Computed values

TaPt5 (space group Cmmm) / r2SCAN / nearest neighbours (Ta–Pt): 2.72 Å / nearest neighbours (Pt–Pt): 2.74 Å
KAg2InCl6 (space group R3) / r²SCAN+rVV10 / nearest neighbours (In–Cl): 2.53 Å / nearest neighbours (Ag–Cl): 2.68 Å / nearest neighbours (K–Cl): 2.98 Å
Mg6PdAg5 (space group P2/m) / r2SCAN / nearest neighbours (Mg–Pd): 2.77 Å / nearest neighbours (Mg–Ag): 2.81 Å
SrCu2Ge2 (space group P4/nmm) / r2SCAN / nearest neighbours (Cu–Ge): 2.48 Å / nearest neighbours (Sr–Ge): 3.25 Å
WPt5 (space group P-62m) / r2SCAN / nearest neighbours (Pt–Pt): 2.73 Å / nearest neighbours (W–Pt): 2.77 Å
Na3Li3ZnF8 (space group R-3m) / r2SCAN / nearest neighbours (Zn–F): 2.02 Å / nearest neighbours (Li–F): 2.08 Å / nearest neighbours (Na–F): 2.26 Å
Ca2Ga3Al5 (space group Ibam) / r2SCAN / nearest neighbours (Ga–Al): 2.49 Å / nearest neighbours (Ca–Ga): 3.25 Å
Ba2CuGa7 (space group P-4m2) / r2SCAN / nearest neighbours (Cu–Ga): 2.59 Å / nearest neighbours (Ga–Ga): 2.59 Å / nearest neighbours (Ba–Ga): 3.42 Å
Y4Ir3Ag (space group R-3m) / r2SCAN / nearest neighbours (Y–Ir): 2.92 Å / nearest neighbours (Y–Ag): 3.02 Å
AgAu3Zn2 (space group Cmmm) / r2SCAN / nearest neighbours (Au–Zn): 2.66 Å / nearest neighbours (Ag–Au): 2.77 Å
Ni2GeSe3 (space group Cc) / r2SCAN / nearest neighbours (Ni–Se): 2.29 Å / nearest neighbours (Ge–Se): 2.47 Å
Zr5Si2Sb (space group I4/mcm) / r2SCAN / nearest neighbours (Si–Si): 2.56 Å / nearest neighbours (Zr–Si): 2.74 Å / nearest neighbours (Zr–Sb): 2.99 Å
TaMoNi6 (space group Pmm2) / r2SCAN / nearest neighbours (Ni–Ni): 2.46 Å / nearest neighbours (Mo–Ni): 2.51 Å / nearest neighbours (Ta–Ni): 2.51 Å
VIrGa (space group Cmcm) / r2SCAN / nearest neighbours (V–V): 2.51 Å / nearest neighbours (Ir–Ga): 2.55 Å
RbPuMo2O8 (space group P-3m1) / r²SCAN+U / nearest neighbours (Mo–O): 1.72 Å / nearest neighbours (Pu–O): 2.34 Å / nearest neighbours (Rb–O): 3.02 Å
MnPO3F·2H2O (space group P-1) / r²SCAN+U+rVV10 / nearest neighbours (H–O): 0.97 Å / nearest neighbours (P–O): 1.51 Å / nearest neighbours (P–F): 1.58 Å / nearest neighbours (Mn–O): 2.15 Å
BaAuI6 (space group P-1) / r²SCAN+rVV10 / nearest neighbours (Au–I): 2.65 Å / nearest neighbours (I–I): 3.24 Å / nearest neighbours (Ba–I): 3.59 Å
Y5AuAl4 (space group P4/mmm) / r2SCAN / nearest neighbours (Y–Au): 3.10 Å / nearest neighbours (Y–Al): 3.11 Å
Co3Ni7 (space group C2/m) / r2SCAN / nearest neighbours (Co–Co): 2.39 Å / nearest neighbours (Co–Ni): 2.43 Å / nearest neighbours (Ni–Ni): 2.44 Å
Tl3YAc2S6 (space group C2/m) / r²SCAN+rVV10 / nearest neighbours (Y–S): 2.77 Å / nearest neighbours (Ac–S): 2.97 Å / nearest neighbours (Tl–S): 3.19 Å
Ba7SbSe5 (space group Cmcm) / r²SCAN+rVV10 / nearest neighbours (Ba–Se): 3.22 Å / nearest neighbours (Ba–Sb): 3.48 Å
KNp3O9 (space group Pm) / r2SCAN / nearest neighbours (Np–O): 1.89 Å / nearest neighbours (K–O): 2.85 Å
C18H12CuS12 (space group P-1) / r²SCAN+rVV10 / nearest neighbours (C–H): 1.09 Å / nearest neighbours (C–C): 1.35 Å / nearest neighbours (C–S): 1.71 Å / nearest neighbours (Cu–S): 2.28 Å
SrAu4In4 (space group P42/nmc) / r2SCAN / nearest neighbours (Au–In): 2.76 Å / nearest neighbours (Sr–Au): 3.58 Å